First-principles data

Task: estimate the r²SCAN ΔSCF result for an O atom (of a hydroxyl; neighbours Zn at 1.94 Å (which has 4 O), Zn at 2.05 Å (4 O), Zn at 2.25 Å (3 O); H at 0.969 Å; 0.97 Å from the defect) at interstitial H (charge -1; as a hydroxyl; nearest metals Zn at 2.3 Å, Zn at 2.4 Å, Zn at 2.4 Å, Zn at 2.7 Å and Ga at 2.9 Å) in amorphous gallium zinc oxide with an atomic Ga:Zn ratio of 1:2 (remark: a learned potential made the glass; it may ionize in a larger cell; metals trap two of the electrons, and in HSE06 such forms are almost never as stable as charge +1; includes a lasting rearrangement of the glass; without the cell's charged background, about 0.2 eV higher per unit of positive charge).
Answer: ΔE$_{B}$(O 1s) with respect to the pristine-film O average 1.37 eV